Q: What does ωB97M-V/C-PCM//B3LYP-D4 give for the aqueous reaction H3PO4 + Ti(OH)3(NHTiF3) → TiF3(OP(O)(OH)2) + Ti(OH)3(NH2) (undissociated molecules at 1 mol/L in pure water, no explicit solvent) (remark: checked against only a few measurements)?
A: The Gibbs energy of reaction at 25 °C is -61.2 kJ/mol.

Task: estimate the RPBE on rescaled rev-vdW-DF2 geometries result for Sn substituted for a single top-layer Si atom at the Mo/Si-terminated (110) face of the tetragonal phase of MoSi₂ (Sn moves off-site on relaxation) (remark: the same calculation in rev-vdW-DF2 missed its lab check on pure metals).
Answer: substitution energy (Sn taken from solid α-Sn, Si returned to solid Si) 0.21 eV and segregation energy (from the like site 4.5 Å deep, negative if this site is favored) -1.96 eV

Q: What does LAK on r²SCAN geometries give for an O atom (bonded to 1 In and 3 Zn; 3.34 Å from the defect) at an O vacancy holding one H (charge -1; as H on metal; the missing O was bonded to 1 Ga and 3 Zn; nearest metals Zn at 1.7 Å, Ga at 2.1 Å, Zn at 2.5 Å, Zn at 2.8 Å and In at 2.8 Å) in a-InGaZnO (In:Ga:Zn = 2:1:2) (remark: such values missed their lab check; a learned potential made the glass; it may ionize in a larger cell; metals trap two of the electrons, and in HSE06 such forms are almost never as stable as charge +1)?
A: The quadrupole coupling C_Q of ¹⁷O is -2.54 MHz.

Q: What does DD-PBE0 on HSE06 geometries give for a carbon–carbon defect pair (C_O–C_O) in m-ZrO₂ (charge -1, spin 1/2, on the O site with 4 Zr at a mean 2.21 Å and the O site with 3 Zr at a mean 2.09 Å, about C1 symmetry, nucleus: Zr with 6 O at 2.08 to 2.29 Å and 1 C at 2.38 Å, 3.72 Å from the atom with the most spin) (remark: not checked against measurements; this charge is never the stable one)?
A: The quadrupole coupling eQVzz/h of ⁹¹Zr is -33.5 MHz.

Task: estimate the HSE06 hybrid DFT result for a boron–hafnium defect pair (B_Si–Hf_Si) in β-Si₃N₄ (charge 0, spin 1/2, about Cs symmetry, nucleus: Si with 4 N at 1.73 to 1.76 Å, 3.2 Å from the atom with the most spin, mean of 2 alike).
Answer: net spin on the atom (in its Voronoi cell) 0.000 electrons, net s spin on the atom (in its PAW sphere) -0.001 electrons, net p spin on the atom (in its PAW sphere) -0.001 electrons and net d spin on the atom (in its PAW sphere) 0.001 electrons

Task: estimate the ωB97M-V/SMD//B3LYP-D4 result for the aqueous cleavage of the Zr-N bond of Zr(OH)3-NH2 (a cluster model of the oxidised surface of a nitride of Zr) by F⁻ (3 further explicit waters, etchant at 1 mol/L, a path on which the metal first binds the new group) (remark: this method missed its lab check; includes the metal's uptake of water; the metal may hold too few waters).
Answer: Gibbs energy of the first transition state relative to the separated reactants (Zr-F forms, 25 °C) -55.5 kJ/mol

Task: estimate the optB88-vdW//rev-vdW-DF2 result for the reaction Ti(N(CH3)2)4(g) + 1/3 Si3H8(g) → TiSi(s) + 4 CH3NCH2(g) + 10/3 H2(g) (remark: this method missed its lab check, putting depositions too far uphill).
Answer: electronic reaction energy 5.08 eV, reaction free energy with each gas at 1 bar (200 °C) 0.56 eV, reaction free energy with each gas at 1 bar (300 °C) -0.23 eV and reaction free energy with each gas at 1 bar (400 °C) -1.02 eV

Task: estimate the r²SCAN + T-matrix result for Se on C's site in C (Fd-3m) (charge +1, 1 unpaired electron) (remark: not checked against measurements; leaves out scattering by the defect's spin or reorientation).
Answer: lowest resonant phonon-scattering frequency (sharp or broad, from the scattering phase shifts) 6.7 THz

Task: estimate the DD-RSH-CAM result for Se on N's site in Ta3N5 (Cmcm) (on the 8f site with 3 Ta neighbours at a mean 2.01 Å) (remark: a further charge may be stable; this method missed its lab check).
Answer: highest stable charge 5 e and lowest stable charge 0.00 e

Q: What does r²SCAN molecular dynamics give for the recoil ejection of Br from the surface of a-HfO₂ with OH at 6.7 per nm², then bromine-substituted (Br for OH, 0.8 per nm²) (Br recoil perpendicular to and away from the surface, outermost site, 1 Br–Hf surface bond, cell area 1.19 nm², 0 K) (remark: not checked against measurements; it probably comes clear as an ion, and the cost of making it neutral is counted; a learned potential made the glass)?
A: The outward kinetic energy left to the Br once it has escaped (estimated after a recoil of 5.808 eV) is 0.11 eV.

Q: What does transition-state theory with Eckart tunneling on PBE0-D3(BJ)//ωB97X-D3(BJ) give for the gas-phase abstraction MoH2(EtCp)2 + OH → MoH2(cyclo[C(CH2CH2)CHCHCHCH])(EtCp) + H2O (remark: not checked against measurements)?
A: The log10 of the rate constant in cm³ molecule⁻¹ s⁻¹ (100 °C, high-pressure limit) is -11.3, the log10 of the rate constant in cm³ molecule⁻¹ s⁻¹ (200 °C, high-pressure limit) is -11.6, the log10 of the rate constant in cm³ molecule⁻¹ s⁻¹ (300 °C, high-pressure limit) is -11.7 and the log10 of the rate constant in cm³ molecule⁻¹ s⁻¹ (400 °C, high-pressure limit) is -11.8.

Q: What does HSE06//r²SCAN+rVV10 give for initially bare 4H-SiC(11-20), after adsorbing 22.4 H per nm² (1.07 nm² cell) (remark: a rebuilt layer, which a real surface needn't reach; r2SCAN+rVV10 missed its lab check on level shifts)?
A: The shift of the vacuum level from the unmodified surface (against the potential deep in the slab) is -0.74 eV.